Computed values

r²SCAN predicts that a C_i center in IrO2 in No. 136 (most stable site: C substituting for O with the O atom pushed out, C with 1 O neighbours, O atoms relaxed off their lattice sites) has an energy quantum of the softest of the three localised carbon vibrations with the host held fixed of 62 meV, a second-lowest of the three local vibrational mode energies of C (host atoms fixed) of 98 meV and an energy of the highest of the three local vibrational modes of C in a frozen host lattice of 147 meV.